Simulation summary

- the gas-phase dissociative ionization e⁻ + GaMe2 → GaMe⁺ + CH3 + 2 e⁻: ωB97M-V//ωB97X-D3(BJ) (remark: not checked against measurements) thermodynamic threshold (T = 0 K) 9.18 eV
- the reaction BO* → B* + O* on Si-terminated NiSi2(111): harmonic transition-state theory on rev-vdW-DF2 (remark: this method missed its lab check on barriers) log10 k_fwd (s⁻¹) at 200 °C -10.5, log10 k_fwd (s⁻¹) at 300 °C -6.4, log10 k_fwd (s⁻¹) at 400 °C -3.5, log10 of the reverse rate coefficient in s⁻¹ per surface site at 300 °C, for unit coverages of the reacting species 8.7
- hydrogen-terminated silicon (100)-(2×1) with one hydrogen atom at each end of every dimer, loss peak (mostly the Si-H stretch of SiH bonded to three Si) in the infrared difference spectrum (after less before, reacting groups only, field normal to the surface, 20 cm-1 line width) of the step Si-H* + Si(nPr)(OMe)3 → Si-Si(nPr)(OMe)2* + MeOH, in-plane cell area of 1.2 nm²: r²SCAN+rVV10 (remark: the product may have lower forms) harmonic vibrational wavenumber ν̃ 2156 cm⁻¹
- InGaZnO₄ (P2/m), Sc replacing Ga (Sc_Ga), Ga and Zn ordered in rows, charge 0, atom: O with 1 Ga at 1.87 Å, 2 Zn at 1.97 to 2.33 Å and 1 Sc at 2.01 Å, 2.0 Å from the defect: HSE06 ΔSCF on r²SCAN geometries (remark: such values missed their lab check) O 1s core-level shift relative to the same site in the perfect crystal -0.26 eV, O 1s core-level shift with respect to the site-averaged pristine bulk value 0.01 eV
- TiO₂ with an amorphous structure, reaction Ti-O + NH3 → Ti-NH2 + H-O of one molecule with one Ti-O bond, for one representative 1.92 Å Ti–O bond, attacked Ti coordinated by 6 O, leaving O by 3 Ti, at 97° and 155° to the breaking bond: rev-vdW-DF2 on r²SCAN+rVV10 geometries (remark: the same calculation in r2SCAN+rVV10 missed its lab check on reaction energies; a learned potential made the glass; other bonds change too; the search is unsure in glasses with a metal; the attacked bond doesn't fully break) reaction energy relative to the gas-phase molecule and the pristine glass (negative = exothermic) 1.31 eV
- layered hexagonal AlN (layers constrained to be planar) with 16.7% of the cations replaced by La atoms that fill adjacent basal planes one after another, Al₄₀La₈N₄₈ supercell, cell shape and volume relaxed to zero stress: r²SCAN+rVV10 (remark: not checked against measurements) a-axis lattice parameter 3.461 Å, lattice parameter c 4.546 Å
- HfO2 (Pca21), interstitial Sn, in the lowest form on its migration path: r²SCAN (remark: depends on the cell's size; not checked against measurements) lowest of the three principal elastic dipole components, charge +4, Fermi level pinned to the VBM (positive = lattice dilation) 28.2 eV, middle eigenvalue of the elastic dipole tensor, charge state +4, EF at the valence band maximum (positive for lattice expansion) 37.3 eV, maximum eigenvalue of the elastic dipole tensor Pij for q = +4 and EF = E_VBM (positive = expansive) 59.9 eV
- bare Cu(111), reaction OctSH → C8H17S* + H* (by S-H scission; OctSH = 1-octanethiol), 1.48 nm² cell, gas at 10 Pa: transition-state theory on rev-vdW-DF2//r²SCAN+rVV10 (remark: this method missed its lab check on sticking probabilities; assumes that the H is carried off) log10(r_net / s⁻¹) per site at 150 °C, competing reactions neglected 4.3, log10(r_net / s⁻¹) per site at 250 °C, competing reactions neglected 4.3, log10(r_net / s⁻¹) per site at 350 °C, competing reactions neglected 4.2, log10(r_net / s⁻¹) per site at 450 °C, competing reactions neglected 3.9
- α-cristobalite SiO₂(101) with 4.9 Q³ silanols/nm², O atom (in C2H8HfInO3; bonded to Hf and In; accepting an H bond from O) of the adsorbed product of the step Hf-O-H* + InMe3 → Hf-O-InMe2* + CH4 (earlier: HfCl4 binds at O-H and loses Cl as HCl, then H2O replaces the grafted group's Cl with OH, releasing HCl (three times)), adsorption density 0.61 nm⁻²: r²SCAN ΔSCF on r²SCAN+rVV10 geometries (remark: its lab check passed, but had no case like this; the product may have lower forms) binding energy Eb of the oxygen 1s level with respect to the vacuum level of the surface without adsorbates (calibrated to one measured line) 535.51 eV, XPS chemical shift of O 1s from the substrate component -2.46 eV, initial-state term of ΔEB(O 1s) relative to the substrate line -1.29 eV, screening component of the substrate-referenced oxygen 1s binding-energy shift -1.17 eV
- bcc W(100) with 8.1 × 10¹⁴ atoms/cm² of randomly deposited F after a post-deposition anneal, averaged over 2 configurations, surface cell area 161 Å²: PBEsol + SOC + Boltzmann transport (remark: the same calculation in r2SCAN missed its lab check; the bare face reconstructs in this cell) degree of diffuse electron scattering, 1 - p (0 when purely specular) 0.676, dρ/d(1/t) per surface in the thick-film limit 13.66 μΩ cm nm
- amorphous In-Ga-Zn-O (In:Ga:Zn = 5:1:6), Zn atom (bonded to 4 O; 2.60 Å from the defect) at interstitial H (charge -1; as a hydroxyl; nearest metals Zn at 2.4 Å, Ga at 2.5 Å, Zn at 2.6 Å, In at 2.8 Å and In at 3.0 Å): HSE06 on r²SCAN geometries (remark: such values missed their lab check; a learned potential made the glass; it may ionize in a larger cell; metals trap two of the electrons, and in HSE06 such forms are almost never as stable as charge +1) ⁶⁷Zn NQCC (C_Q) -15.6 MHz
- the reaction CHNH2* → NH2* + CH* on Co(0001): harmonic transition-state theory on rev-vdW-DF2 (remark: this method missed its lab check on barriers) log10 k_fwd (s⁻¹) at 200 °C 5.7, log10 k_fwd (s⁻¹) at 300 °C 7.1, log10 k_fwd (s⁻¹) at 400 °C 8.1, log10 of the reverse rate coefficient in s⁻¹ per surface site at 300 °C, for unit coverages of the reacting species 2.1
- InP (001) (2x4 mixed-dimer reconstruction, otherwise clean), reaction H* + H* → H2(g) (recombinative desorption) at the two atoms of one dimer (In-H and P-H), A = 2.77 nm² per surface cell: r²SCAN+rVV10 transition-state interatomic distance of the H–H bond made in the reaction 1.13 Å, transition-state interatomic distance of the In–H bond broken in the reaction 1.92 Å, transition-state interatomic distance of the P–H bond broken in the reaction 1.68 Å, lower bound on the size of the imaginary frequency along the reaction coordinate at the TS 1225 cm⁻¹
- IrAl (Pm3̄m), suspended (111)-oriented film, 0.78 nm in thickness,, conduction along [101̄] at 300 K, 9 layers of atoms, each face ending in aluminum: PBEsol on rescaled r²SCAN geometries (remark: not checked against measurements) ballistic conductance per unit width at E − EF = -0.2 eV 6.82 G₀/nm, ballistic conductance per unit width at E − EF = -0.1 eV 6.57 G₀/nm, ballistic conductance per unit width at E − EF = +0.1 eV 5.88 G₀/nm, ballistic conductance per unit width at E − EF = +0.2 eV 6.03 G₀/nm
- amorphous In-Ga-Zn-O (In:Ga:Zn = 3:1:1), Ga atom (neighbours O at 1.84, 1.88 and 1.89 Å; H at 1.59 Å; nearest metal Ga at 2.88 Å; 1.59 Å from the defect) at an O vacancy holding one H (charge -1; as H on metal; the missing O was bonded to 2 In and 1 Ga; nearest metals Ga at 1.9 Å, In at 2.2 Å, In at 2.5 Å, In at 3.5 Å and In at 3.7 Å): LAK on r²SCAN geometries (remark: such values missed their lab check; a learned potential made the glass; it may ionize in a larger cell; metals trap two of the electrons, and in HSE06 such forms are almost never as stable as charge +1) ⁷¹Ga quadrupolar coupling constant C_Q 16.6 MHz, η (EFG) 0.78
- cubic BAs, Co interstitial (Coᵢ): DD-RSH-CAM (remark: a lower state may be missing; a further charge may be stable; this method missed its lab check) highest stable charge state 1 e, lowest stable charge state q 0.00 e